α-Al2O3 in R-3c, C on O's site next to Y on Al's site, charge 0, spin 1, about C1 symmetry, nucleus: C with 3 Al at 1.93 to 2.10 Å and 1 Y at 2.35 Å, part of the defect and with the most spin by r²SCAN on HSE06 geometries (remark: in a test radical the isotropic part was over 25% off the all-electron value) => ¹³C Fermi contact term a 82.6 MHz, dipolar part of the ¹³C hyperfine interaction, (A∥ − A_iso)/2 -35.3 MHz
carbon (C) in Fd-3m, Al-vacancy pair (Al_C–V_C), charge 0, spin 1/2, about Cs symmetry, nucleus: C with 3 C at 1.51 to 1.53 Å and 1 Al at 1.98 Å, 4.04 Å from the atom with the most spin by DD-PBE0 on HSE06 geometries => ¹³C Fermi contact term a 59.4 MHz, dipolar part of the ¹³C hyperfine interaction, (A∥ − A_iso)/2 18.6 MHz, Voronoi spin population of the atom 0.157 electrons
4H-silicon carbide, Mg-N pair (Mg_Si–N_C), 4H polytype, charge 0, spin 1/2, on the hexagonal site of C and the quasi-cubic site of Si, about C1 symmetry, nucleus: C with 4 Si at 1.88 to 1.90 Å, 2.88 Å from the atom with the most spin, the higher in isotropic coupling's size of 2 such by PBEsol on HSE06 geometries => ¹³C Fermi contact term a 8.40 MHz, dipolar part of the ¹³C hyperfine interaction, (A∥ − A_iso)/2 6.49 MHz, Voronoi spin population of the atom 0.060 electrons
h-boron nitride in P6₃/mmc, C-C pair (C_B–C_N), at the measured lattice, charge -1, spin 1/2, about C2v symmetry, nucleus: C with 1 C at 1.40 Å and 2 N at 1.41 to 1.42 Å, part of the defect and with the most spin by r²SCAN on HSE06 geometries (remark: in a test radical the isotropic part was over 25% off the all-electron value) => ¹³C Fermi contact term a 97.8 MHz, dipolar part of the ¹³C hyperfine interaction, (A∥ − A_iso)/2 54.0 MHz
monoclinic hafnium oxide, C-W pair (C_O–W_Hf), charge -1, spin 1/2, on the O site with 4 Hf at a mean 2.20 Å, about C1 symmetry, nucleus: C with 1 W at 1.85 Å and 3 Hf at 2.26 to 2.32 Å, part of the defect, 1.85 Å from the atom with the most spin by r²SCAN on HSE06 geometries (remark: in a test radical the isotropic part was over 25% off the all-electron value) => ¹³C Fermi contact term a -13.0 MHz, dipolar part of the ¹³C hyperfine interaction, (A∥ − A_iso)/2 3.81 MHz